First-principles data

| compound | space group | functional | remark | formation energy [eV per atom] |
|---|---|---|---|---|
| Ca4SSe3 | P4/mmm | r2SCAN | - | -2.3 |
| Sc3CaN | #221 | LDA | - | -0.6 |
| ordered Zr0.5Hf0.5Ga3 | #123 | LDA | - | -0.5 |
| Ga3B2NSb4 | #160 | PET-MAD-S 1.6 (machine-learned potential) | - | 0.2 |
| LaLuCu2O2Te2 | P4mm | MACE-MPA-0 (machine-learned potential) | - | -1.9 |
| ordered Cs0.75Rb0.25PbBr3 | #6 | r²SCAN+rVV10 | doubtful: it includes the strain energy of another functional's geometry | -1.7 |
| ZnRh2Ta | #139 | revTPSS | - | -0.6 |
| ordered AlAs0.8Sb0.2 | #160 | HSE06 | - | -0.5 |
| PtCo3Si4 | #146 | MS2 | doubtful: it includes the strain energy of another functional's geometry | -0.4 |
| PoSe2 | #12 | RPA@r²SCAN | - | -0.1 |
| MgBaS2 | #63 | PBEsol | - | -1.8 |
| Hf4CN3 | I4/mmm | r2SCAN | - | -1.8 |